Calculated properties

RPBE//rev-vdW-DF2 gives adsorbed CNC(CH2)NC on Ru(0001) (remark: the same calculation in rev-vdW-DF2 missed its lab check) a formation energy referenced to gas-phase CH4, NH3 and H2 of 7.41 eV.

HSE06-D3(BJ)//r2SCAN+rVV10 predicts that the reaction La* + 3 F* + 2 Ga(NMe2)3(g) → La vacancy + LaF(NMe2)2(g) + 2 GaF(NMe2)2(g) at a top La atom (originally bonded to 9 F) on LaF3(0001) (1.33 nm² cell) (remark: r2SCAN+rVV10 missed its lab check on which materials etch) has a total reaction energy per atom removed of 7.39 eV.

HSE06 gives an interstitial chromium atom in rhombohedral MoS2 (μi = μi(pure element) for every species) (remark: a lower state may be missing; a hybrid suits this metal reservoir poorly; not checked against measurements) a defect formation energy at mid-gap of 0.80 eV, a stable charge state q at midgap EF of 1 e, a defect formation energy of the +2 charge state for EF at the valence band edge of -0.21 eV, a defect formation energy of the +1 charge state for EF at the valence band edge of 0.13 eV and a defect formation energy of the 0 charge state for EF at the valence band edge of 1.40 eV.

transition-state theory on ωB97M-V//r2SCAN+rVV10 predicts that the reaction C-H* + RuO4 → C-(RuO4·H)* at a full inhibitor layer of acetic acid (bound by AcOH + OH* → C2H3O2* + H2O; 0.7 per nm²) on methylated a-SiO2 (SiOCH model) with 2.8 Si-CH3 and 1.4 OH per nm² (1.45 nm² surface unit cell, gas-phase pressure of 10 Pa) (remark: not checked against measurements; its electronic state is in doubt; one patch of a glass that a learned potential made; the slab may have a lower form; with estimated vibrations) has an Arrhenius activation energy Ea with the adsorbed state as initial state, T = 250 °C of 1.26 eV, a decadic logarithm of the rate coefficient in s⁻¹ for reaction out of the adsorbed state at 250 °C of -0.3, a base-10 logarithm of the reverse rate coefficient in s⁻¹ at 250 °C of -13.4 and a log10 of the forward rate per site in s⁻¹ at 250 °C, ignoring the reverse reaction of -6.8.

ωB97M-V//ωB97X-D3(BJ) predicts that the gas-phase ion-pair formation e⁻ + Si(O)MeCl → Si(O)Me⁺ + Cl⁻ + e⁻ (remark: not checked against measurements) has a thermochemical threshold at 0 K of 9.11 eV.

HSE06 on r2SCAN geometries predicts that a Zn atom (bonded to 4 O; 3.64 Å from the defect) at an O vacancy (charge 0; the missing O was bonded to 2 Ga and 1 Zn; nearest metals Zn at 1.4 Å, Ga at 1.6 Å, Ga at 2.6 Å, Ga at 3.2 Å and Zn at 3.5 Å) in InGaZnO4 (amorphous, quench rate = 3 K/ps) (remark: such values missed their lab check; a learned potential made the glass) has a ⁶⁷Zn NQCC (C_Q) of -19.3 MHz.

B3LYP-D4/C-PCM predicts that the first transition state in the aqueous cleavage of the Ge-H bond of Ge(SiH3)2F-H (a cluster model of SiGe) by OH⁻ (3 further explicit waters, etchant at 1 mol/L, associative path; at this point: Ge-O forms and 2 H transfers) has a Ge-H bond distance (bond to the leaving group) of 1.538 Å, an imaginary frequency magnitude of 708 1/cm, a Ge-O distance (forming bond) of 2.544 Å and a ∠(forming bond, bond to LG) of 79 °.

B3LYP-D4/C-PCM gives the intermediate in the aqueous cleavage of the Si-O bond of Si(OH)2F-OSiH3 (a cluster model of SiO2) by water (helped by NH3) (3 further explicit waters, etchant at 1 mol/L, associative path; at this point: adduct) a Si-O bond distance (bond to the leaving group) of 1.714 Å.

RPBE predicts that an aluminum interstitial in Al3 Ti1 (space group No. 139) (D0_22 structure) (remark: not checked against measurements) has an effective formation energy at 300 °C and exact stoichiometry of 2.13 eV.

r2SCAN-D4//ωB97X-D3(BJ) gives the gas-phase dissociative ionization e⁻ + Si(nPr)Cl3 → SiCl3 + nPr⁺ (rearranged) + 2 e⁻ (remark: not checked against measurements) a thermochemical threshold at 0 K of 10.78 eV.

harmonic transition-state theory on optB88-vdW//rev-vdW-DF2 predicts that the reaction IrO(Cp)* → Ir(Cp)* + O* on Ir(111) (remark: the same calculation in rev-vdW-DF2 missed its lab check on barriers; the barrier may be far too high, as the path may not begin at the reactant's lowest pose) has a log10 k_fwd (s⁻¹) at 200 °C of 8.4, a log10 k_fwd (s⁻¹) at 300 °C of 9.4, a log10 k_fwd (s⁻¹) at 400 °C of 10.2 and a log10 of the reverse rate constant in s⁻¹ at 300 °C, per site at unit coverages of 6.1.

DD-PBE0 on HSE06 geometries predicts that the aluminum vacancy adjacent to a chlorine dopant on an oxygen site in corundum (Al2O3) (charge +1, spin 1/2, about C1 symmetry, nucleus: Cl with 1 O at 1.67 Å and 2 Al at 2.55 to 2.57 Å, part of the defect, 2.26 Å from the atom with the most spin) (remark: the ground state is unsure; the isotropic part lacks core polarization) has an isotropic hyperfine parameter A_iso of chlorine-35 of 91.1 MHz and an anisotropic HFCC b for ³⁵Cl (A∥ = a_iso + 2b) of 36.5 MHz.

ωB97M-V//r2SCAN+rVV10 gives the reaction Hf* + 4 Cl* + en(g) → Hf vacancy + HfCl4(en)(g) (en = ethylenediamine) at a top Hf atom (originally bonded to 4 O and 3 Cl) on chlorinated monoclinic HfO2(-111), with 9.2 Cl per nm² (1.31 nm² cell) (remark: not checked against measurements; includes the strain of a crowded layer; may include a rearrangement of the surface) a total reaction energy per atom removed of -0.42 eV.

HSE06 (partly with r2SCAN force constants) + Boltzmann transport (3- and 4-phonon and isotope scattering) gives diamond-cubic Ge (space group Fd-3m) (300 K, relaxation-time approximation) a MFP at the 10% point of the phonon thermal conductivity accumulation function of 30 nm, a MFP at the 50% point of the phonon thermal conductivity accumulation function of 390 nm and a MFP at the 90% point of the phonon thermal conductivity accumulation function of 10000 nm.

TASK gives interstitial H near the interface of Si3N4 on the polar faces of GaN (2.5 Å into the amorphous Si3N4 from interface 2, the N face, (000-1), of GaN against Si3N4, bonded to 1 N at charge +1, bonded to 1 Si at charge -1) (remark: one site in one model; its depth differs with its charge; the same calculation in HSE06 missed its lab check) a defect transition level (+1/-1) above EV of GaN of 3.04 eV.

RPBE//rev-vdW-DF2 gives RhH(PF3)(ads) → RhH(ads) + PF3(ads) on RhSi(011) with Si termination, MnP structure type, axes b < a < c a barrier height from the adsorbed reactant to the transition state of 1.71 eV.

HSE06 on r2SCAN+rVV10 geometries gives the 180° domain wall on (110) in polar orthorhombic (Pca21) Hf0.5Zr0.5O2 (with the tetragonal pattern kept and the polar layers in register, cations ordered in planes that alternate along b) (remark: not checked against measurements) a calculated Eg (of a single domain, on the supercell's k-mesh) of 5.69 eV, a calculated Eg (with the walls, on the supercell's k-mesh) of 5.65 eV, a valence band maximum referenced to the monodomain VBM of 0.04 eV and a conduction band edge energy referenced to the single-domain conduction band edge of 0.00 eV.

HSE06 on r2SCAN geometries predicts that an O atom (bonded to 1 In and 3 Zn; 3.45 Å from the defect) at interstitial H (charge +1; as a hydroxyl; nearest metals Zn at 2.4 Å, Zn at 2.5 Å, Zn at 2.6 Å, Zn at 2.6 Å and Zn at 2.7 Å) in amorphous InZnO_x (In/Zn = 1/5) (remark: such values missed their lab check; a learned potential made the glass; includes a lasting rearrangement of the glass) has a C_Q(¹⁷O) of 2.17 MHz.

r2SCAN+rVV10 on rescaled rev-vdW-DF2 geometries predicts that one In atom filling a monovacancy 2.5 Å beneath the Cu(110) surface (remark: the same calculation in rev-vdW-DF2 missed its lab check on pure metals) has an energy change on replacing one copper atom with indium drawn from gaseous InH3 less 3/2 H2, the removed atom going to solid copper of -1.66 eV and a segregation energy E_seg with respect to the same type of site at a depth of 3.7 Å (negative if this site is favoured) of 0.02 eV.

rev-vdW-DF2//r2SCAN+rVV10 gives H-saturated Si(110) (one H bonded to each top Si atom) after 3.2 HCl per nm² have been adsorbed (1.25 nm^2 surface supercell) (remark: a rebuilt layer, which a real surface needn't reach; r2SCAN+rVV10 missed its lab check on level shifts) a vacuum level offset between the modified and unmodified surfaces (modified minus unmodified), referenced to the bulk-like region of the slab of 0.45 eV.

r2SCAN gives a germanium dopant on a hafnium site in Hf1 O4 Zr1 (space group No. 7) (alloy with ordered site occupancies, energetically preferred defect structure taken separately for each charge) (remark: not checked against measurements) a relaxation volume for q = +1, EF at the VBM of -0.3 Å^3 and a trace of the relaxation volume tensor for q = +1, EF at the CBM of 1.8 Å^3.

r2SCAN+rVV10 predicts that vanadium on Mo's site beside an adatom of H in free-standing monolayer 2H-MoSe2 (remark: the same atoms are lower as another defect; a lower bound, as the guest's own compounds aren't counted; not checked against measurements) has a formation energy of the neutral defect in the Mo-rich limit, with V and H chemical potentials taken from bcc V and gaseous H2 of 0.66 eV and a formation energy of the neutral defect in the Se-rich limit, with V and H chemical potentials taken from bcc V and gaseous H2 of -1.39 eV.

r2SCAN+rVV10 predicts that one Ca atom on free-standing monolayer 1H-MoS2 with O in place of one S of the upper face (at the transition state for passing through) has a vertical displacement from the sheet midplane, upward positive of -0.20 Å, a q_Bader(Ca) of 1.25 e, a site-projected moment of Ca (Hirshfeld scheme) of 0.00 Bohr magnetons, a total spin magnetic moment of 0 Bohr magnetons, a shortest Ca–O distance d_min of 2.07 Å and a shortest Ca–Mo distance d_min of 2.35 Å.

r2SCAN+rVV10 gives P21/c Hf0.5Zr0.5O2 with 6.25% of the cations replaced by Ca, charge-balanced by O vacancies at 3.12% site concentration (0% biaxial strain relative to the polar phase's (111) plane, lowest-energy orientation for this phase, one Hf15Zr15Ca2O62 SQS cell) (remark: not checked against measurements; the monoclinic phase is strongly distorted) a mean strain-clamped static permittivity, electronic plus ionic of 23.3, a static relative permittivity perpendicular to the film, strain fixed, long axis ~55° and twofold axis ~55° from the normal, normal in its acute angle of 21.0, a tr(ε∞)/3 of 4.60, a smallest principal component of the clamped static dielectric tensor of 16.6, an intermediate principal static dielectric constant at constant strain of 22.4 and a largest principal static dielectric constant at fixed strain of 30.7.

r2SCAN predicts that a carbon divacancy in 4H-SiC (kk configuration on C sites, total magnetic moment 0 μ_B for q = 0 and 1 μ_B for q = -1) (remark: this method missed its lab check) has a trap level Et − Ev (-/0) of 1.94 eV and a trap depth Ec − Et (-/0) of 0.67 eV.

r2SCAN gives off-center F on the Al site in Al3 Ru2 (space group No. 139) (Al site with multiplicity 2 and Wyckoff letter a) a defect relaxation volume (245-site supercell) of 4.6 Å^3, a minimum interatomic distance between the defect atom and Al of 1.89 Å, a F defect-atom offset from the site center, Δr of 1.44 Å and a Bader charge of the F defect atom of -0.84 e.

ωB97X-D3(BJ) gives gaseous TiCl3(OH)⁺ (doublet, cation of: trichloro(hydroxo)titanium) a zero-point energy of 0.463 eV, a minimum harmonic frequency ω_min of 82 1/cm and a highest harmonic frequency ω_max of 3829 1/cm.

DD-RSH-CAM predicts that an interstitial aluminum atom in zinc-blende GeSi (remark: a lower state may be missing; this method missed its lab check) has a most positive stable charge state of 1 e and a lowest stable charge state q of 0.00 e.

transition-state theory on rev-vdW-DF2//r2SCAN+rVV10 predicts that the reaction O-[C5H13O2Si]* + Ru(EtCp)2 → O-Ru(EtCp)* + [C5H13O2Si]EtCp (Ru(EtCp)2 = bis(ethylcyclopentadienyl)ruthenium) at a full inhibitor layer of trimethoxy(propyl)silane (bound by Si(nPr)(OMe)3 + H* → SiC5H13O2* + CH4O; 2.0 per nm²) on amorphous WO3 with 4.1 × 10¹⁴ OH/cm² (model of W native oxide) (1.46 nm² surface unit cell, gas-phase pressure of 10 Pa) (remark: not checked against measurements; a structure isn't fully relaxed; from a constrained structure, not a true saddle; one patch of a glass that a learned potential made; with estimated vibrations) has a decadic logarithm of the rate coefficient in s⁻¹ for reaction out of the adsorbed state at 250 °C of -43.7.

r2SCAN predicts that interstitial H near the interface of Al2O3 on GaN(0001) (0.6 Å into the amorphous Al2O3 from interface 1, the Ga face, (0001), of GaN against Al2O3, bonded to 1 O at charge +1, bonded to 1 Al at charge -1) (remark: one site in one model; one charge is only metastable; its depth differs with its charge; the same calculation in HSE06 missed its lab check) has a defect transition level (+1/0) above EV of GaN of 4.11 eV and a defect transition level (+1/-1) above EV of GaN of 2.37 eV.

RPBE//rev-vdW-DF2 gives CH3CCHCCH adsorbed on Mo(321) (remark: the same calculation in rev-vdW-DF2 missed its lab check) an energy of formation from CH4(g) and H2(g) of 4.60 eV.

ωB97M-V//ωB97X-D3(BJ) gives the gas-phase H-loss channel [SnH2(NH2)]⁺ → [SnH(NH2)]⁺ + H (remark: not checked against measurements) a dissociation energy (T = 0 K) of 3.07 eV.